DFT results

Al2GaIn3As2P4 (Cm); HSE06; energy of mixing from In3GaAl2As6 and In3GaAl2P6 in the Cm structure: 0.332 meV/atom